DFT results

Q: What does GGA-PBEsol give for isolated Sb(ads) at step B (triangular microfacet) of Hf(0001)?
A: The nearest-neighbor Hf distance at the step foot is 2.96 Å and the absolute value of the Hirshfeld magnetic moment at the step's foot is 0.00 Bohr magnetons.